{"formula": "ThRhP", "sg": "I41md", "xc": "DFT (r2SCAN)", "calculated density [g/cm^3]": 10.20, "energy above the lowest-energy combination of other phases [meV atom⁻¹]": -32, "atomisation energy per atom [eV atom⁻¹]": 6.36, "electronic DOS g(EF) [per eV per atom]": 0.55}
{"formula": "NaCa2Mg5Pd2", "sg": "P4/mbm", "xc": "DFT (r2SCAN)", "calculated density [g/cm^3]": 3.04, "energy above the lowest-energy combination of other phases [meV atom⁻¹]": 53, "atomisation energy per atom [eV atom⁻¹]": 2.53, "electronic DOS g(EF) [per eV per atom]": 0.48}
{"formula": "LiPO3", "sg": "Cc", "xc": "DFT (r2SCAN)", "calculated density [g/cm^3]": 2.07, "energy above the lowest-energy combination of other phases [meV atom⁻¹]": 16, "atomisation energy per atom [eV atom⁻¹]": 5.14, "experiment": "LiPO3 (phase not stated): density 2.461 g/cm³"}
{"formula": "RbSeH", "sg": "P4/nmm", "xc": "r²SCAN+rVV10", "calculated density [g/cm^3]": 3.61, "atomisation energy per atom [eV atom⁻¹]": 2.76}
{"formula": "Na2BeF4", "sg": "I4/m", "xc": "DFT (r2SCAN)", "calculated density [g/cm^3]": 1.65, "energy above the lowest-energy combination of other phases [meV atom⁻¹]": 99, "atomisation energy per atom [eV atom⁻¹]": 4.51, "experiment": "Na2BeF4 (Pnma): density 2.47 g/cm³"}
{"formula": "LaAu", "sg": "Cmcm", "xc": "r²SCAN+rVV10", "calculated density [g/cm^3]": 10.24, "energy above the lowest-energy combination of other phases [meV atom⁻¹]": -73, "atomisation energy per atom [eV atom⁻¹]": 4.89, "electronic DOS g(EF) [per eV per atom]": 0.61}
{"formula": "CaIn2", "sg": "Imma", "xc": "DFT (r2SCAN)", "calculated density [g/cm^3]": 5.47, "energy above the lowest-energy combination of other phases [meV atom⁻¹]": 61, "atomisation energy per atom [eV atom⁻¹]": 2.83, "electronic DOS g(EF) [per eV per atom]": 0.35}
{"formula": "CsGeH3", "sg": "Cm", "xc": "DFT (r2SCAN)", "calculated density [g/cm^3]": 2.92, "energy above the lowest-energy combination of other phases [meV atom⁻¹]": 15, "atomisation energy per atom [eV atom⁻¹]": 2.51}
{"formula": "Pb6Sn(CO3)7", "sg": "P63", "xc": "DFT (r2SCAN)", "calculated density [g/cm^3]": 6.27, "energy above the lowest-energy combination of other phases [meV atom⁻¹]": 50, "atomisation energy per atom [eV atom⁻¹]": 5.25}
{"formula": "ReTc3", "sg": "Pm-3m", "xc": "DFT (r2SCAN)", "calculated density [g/cm^3]": 13.84, "energy above the lowest-energy combination of other phases [meV atom⁻¹]": 63, "atomisation energy per atom [eV atom⁻¹]": 6.52, "electronic DOS g(EF) [per eV per atom]": 0.99}
{"formula": "TiMn", "sg": "Pm-3m", "xc": "DFT (r2SCAN)", "calculated density [g/cm^3]": 6.14, "energy above the lowest-energy combination of other phases [meV atom⁻¹]": -21, "atomisation energy per atom [eV atom⁻¹]": 4.08, "electronic DOS g(EF) [per eV per atom]": 0.87}
{"formula": "BaPtCl6", "sg": "R-3m", "xc": "r²SCAN+D3", "calculated density [g/cm^3]": 4.44, "energy above the lowest-energy combination of other phases [meV atom⁻¹]": -27}
{"formula": "GeAs2Te2", "sg": "C2/m", "xc": "r²SCAN+rVV10", "calculated density [g/cm^3]": 5.35, "energy above the lowest-energy combination of other phases [meV atom⁻¹]": 68, "atomisation energy per atom [eV atom⁻¹]": 3.01, "electronic DOS g(EF) [per eV per atom]": 0.17}
{"formula": "KB4N4", "sg": "P-6m2", "xc": "DFT (r2SCAN)", "calculated density [g/cm^3]": 1.29, "energy above the lowest-energy combination of other phases [meV atom⁻¹]": 36, "atomisation energy per atom [eV atom⁻¹]": 6.16, "electronic DOS g(EF) [per eV per atom]": 0.10}
{"formula": "Sr2YSbO6", "sg": "R-3", "xc": "DFT (r2SCAN)", "calculated density [g/cm^3]": 5.68, "energy above the lowest-energy combination of other phases [meV atom⁻¹]": 7, "atomisation energy per atom [eV atom⁻¹]": 5.67}
{"formula": "BaMg2Cu2", "sg": "I4/mmm", "xc": "DFT (r2SCAN)", "calculated density [g/cm^3]": 4.41, "energy above the lowest-energy combination of other phases [meV atom⁻¹]": 100, "atomisation energy per atom [eV atom⁻¹]": 2.65, "electronic DOS g(EF) [per eV per atom]": 0.52}
{"formula": "NbO(PO4)", "sg": "P4/n", "xc": "r²SCAN+rVV10", "calculated density [g/cm^3]": 4.10, "energy above the lowest-energy combination of other phases [meV atom⁻¹]": -51, "atomisation energy per atom [eV atom⁻¹]": 6.24}
{"formula": "GaSe", "sg": "C2/m", "xc": "r²SCAN+rVV10", "calculated density [g/cm^3]": 4.53, "energy above the lowest-energy combination of other phases [meV atom⁻¹]": 34, "atomisation energy per atom [eV atom⁻¹]": 3.51, "experiment": "GaSe (hexagonal, layered): density 5.03 g/cm³"}
{"formula": "Ca3Ti2ON4", "sg": "Immm", "case": "no spin", "xc": "r²SCAN+rVV10", "calculated density [g/cm^3]": 3.51, "atomisation energy per atom [eV atom⁻¹]": 5.83}
{"formula": "V3P", "sg": "I-4", "xc": "DFT (r2SCAN)", "calculated density [g/cm^3]": 5.99, "energy above the lowest-energy combination of other phases [meV atom⁻¹]": 16, "atomisation energy per atom [eV atom⁻¹]": 5.07, "electronic DOS g(EF) [per eV per atom]": 0.71}
{"formula": "LiInI2", "sg": "R-3m", "xc": "r²SCAN+rVV10", "calculated density [g/cm^3]": 4.67, "atomisation energy per atom [eV atom⁻¹]": 2.67}
{"formula": "LiCaMg3Ge3", "sg": "Pmm2", "xc": "DFT (r2SCAN)", "calculated density [g/cm^3]": 3.29, "energy above the lowest-energy combination of other phases [meV atom⁻¹]": 25, "atomisation energy per atom [eV atom⁻¹]": 3.00, "electronic DOS g(EF) [per eV per atom]": 0.21}
{"formula": "KBi", "sg": "Pmma", "xc": "vdW-DF-cx", "calculated density [g/cm^3]": 6.05, "energy above the lowest-energy combination of other phases [meV atom⁻¹]": 11, "electronic DOS g(EF) [per eV per atom]": 0.29}
{"formula": "Na2BeI4", "sg": "P21", "xc": "DFT (r2SCAN)", "calculated density [g/cm^3]": 3.71, "energy above the lowest-energy combination of other phases [meV atom⁻¹]": 39, "atomisation energy per atom [eV atom⁻¹]": 2.66}
{"formula": "Fe3PdN", "sg": "Pm-3m", "xc": "DFT (r2SCAN)", "calculated density [g/cm^3]": 8.41, "energy above the lowest-energy combination of other phases [meV atom⁻¹]": -34, "atomisation energy per atom [eV atom⁻¹]": 4.73, "electronic DOS g(EF) [per eV per atom]": 0.66}
{"formula": "Zn3Al", "sg": "Pm-3m", "xc": "DFT (r2SCAN)", "calculated density [g/cm^3]": 6.23, "electronic DOS g(EF) [per eV per atom]": 0.281}
{"formula": "LaYO2I2", "sg": "P4mm", "xc": "r²SCAN+D4", "calculated density [g/cm^3]": 5.60, "energy above the lowest-energy combination of other phases [meV atom⁻¹]": 21}
{"formula": "Li2HPO4", "sg": "P21", "xc": "DFT (r2SCAN)", "calculated density [g/cm^3]": 2.18, "energy above the lowest-energy combination of other phases [meV atom⁻¹]": 30, "atomisation energy per atom [eV atom⁻¹]": 4.77}
{"formula": "K4CuCl3", "sg": "Pm-3m", "xc": "r²SCAN+rVV10", "calculated density [g/cm^3]": 2.15, "energy above the lowest-energy combination of other phases [meV atom⁻¹]": 201, "atomisation energy per atom [eV atom⁻¹]": 2.98}
{"formula": "TlCoS2", "sg": "R-3m", "xc": "DFT (r2SCAN)", "calculated density [g/cm^3]": 7.27, "energy above the lowest-energy combination of other phases [meV atom⁻¹]": 82, "atomisation energy per atom [eV atom⁻¹]": 3.58, "electronic DOS g(EF) [per eV per atom]": 0.41}
{"formula": "Li2SrF4", "sg": "I422", "xc": "DFT (r2SCAN)", "calculated density [g/cm^3]": 3.38, "atomisation energy per atom [eV atom⁻¹]": 4.71}
{"formula": "Li2Ca5Hf10N16", "sg": "R-3m", "xc": "r²SCAN+rVV10", "calculated density [g/cm^3]": 9.29, "energy above the lowest-energy combination of other phases [meV atom⁻¹]": -1, "atomisation energy per atom [eV atom⁻¹]": 6.64, "electronic DOS g(EF) [per eV per atom]": 0.13}